- As2 Co1 Cr1 (space group Pmn2₁, #31), (100) surface plane, 5.2 Å thin film: DFT-HSE06 density of states within about 0.4 eV of the Fermi energy 0.242 states/eV per atom, spin polarization ratio near the Fermi energy 42.78 %, largest on-site spin moment 3.504 μ_B
- Sn1 Yb2 (space group P6₃/mmc, #194), neutral Sn_Yb (11-fold site), in the tin-rich limit, using a cell of 36 atoms: SevenNet-l3i5 (machine-learned potential) ΔEf 0.3 eV
- Se4 Sn2 Te2 Zr1 (space group Cm, #8): r²SCAN+D3(BJ) cell volume per atom 29 Å³ per atom
- Bi1 Co1 S2 (space group C2/m, #12): DFT-HSE06 density of states within about 0.4 eV of the Fermi energy 0.128 states/eV per atom
- Co3 Ni1 Ti2 (space group R3̄m, #166), Sc_Ti, substituted fraction x = 1/8: DFT-HSE06 (remark: doubtful: it includes the strain energy of another functional's geometry) ΔE_sub -10.2 eV
- ordered Cs₁.₅Rb₀.₅PtBi₂ (space group Amm2, #38): DFT-PBEsol electron effective mass 0.17 m_0
- Ag1 Ga1 O1 S1 (space group P2₁/c, #14), (001) surface plane, 11.6 Å thin film: DFT-HSE06 computed band-gap energy 2.7 eV
- Ni5GeS2 (space group I4/mmm), neutral Ge-on-S antisite, 32-atom cell: DFT-r2SCAN density of states within about 0.4 eV of the Fermi energy 0.540 states/eV per atom
- ordered Mg₀.₆₂₅Zn₀.₃₇₅O (space group P2/m, #10), neutral V_O (site 2 of 4), pure-element reservoirs, 32-atom supercell: vdW-DF2 (remark: doubtful: it includes the strain energy of another functional's geometry) ΔEf 5.7 eV
- Ca4AuAg2In (space group R-3m), La substituting for Ca (14-fold site), 1 in 16: r²SCAN+SOC density of states within about 0.4 eV of the Fermi energy 0.543 states/eV per atom
- Ir1 Pt3 (space group P4/nmm, #129), (100) surface plane, 4.1 Å thin film: HSEsol computed band-gap energy 0.0 eV
- Ba1 Ga1 Ni1 Pd1 (space group R3m, #160), (112̄0) surface plane, 6.4 Å thin film: DFT (LDA) (remark: doubtful: it includes the strain energy of another functional's geometry) surface energy γ 1.2 J m⁻²
- Bi2 La1 Y1 (space group R3̄m, #166), (112̄0) surface plane, 9.1 Å thin film: DFT (LDA) (remark: doubtful: it includes the strain energy of another functional's geometry) surface energy γ 1.0 J m⁻²
- Pt4PdAu (space group P4/mmm), (110) surface, 7.9 Å film: vdW-DF2 (remark: doubtful: it includes the strain energy of another functional's geometry) surface energy γ 1.1 J m⁻²
- Ga7Al3 (space group P-1), neutral Ga vacancy (site 1 of 4), 30-atom cell: mBEEF density of states within about 0.4 eV of the Fermi energy 0.386 states/eV per atom
- CrNi4 (space group I4/m): MACE-MPA-0 (machine-learned potential) bulk modulus 205 GPa